Simulation summary

HSE06-D3(BJ)//r2SCAN+rVV10 predicts that the reaction AsH3(g) → AsH2* + H* (dissociative adsorption; AsH2 goes to the Si atom and H to the Ge atom) at the two atoms of one dimer (bare Ge and bare Si) on adsorbate-free Ge(001)-(2×1) (2.56 nm² supercell) (remark: not checked against measurements) has an energy of adsorption before reaction, with negative values for bound states of -1.10 eV and an overall reaction energy, from the separated reactants to the product of -2.08 eV.
RPBE//r2SCAN+rVV10 predicts that the etch step (*Si)2Si(OH)2 + H2O(g) → (*Si)Si(OH)3 + *SiH (H2O breaking the Si-Si back bond; once the site has reacted with 1 H2O) on Si(111), with one H on each top Si atom (1.15 nm² cell) (remark: not checked against measurements) has an energy change on adsorption of the intact reactant (negative if bound) of -0.24 eV, an energy of the product state with respect to the non-interacting reactants of -0.20 eV and a reaction energy from separated reactants to product at the most favorable site found of -0.27 eV.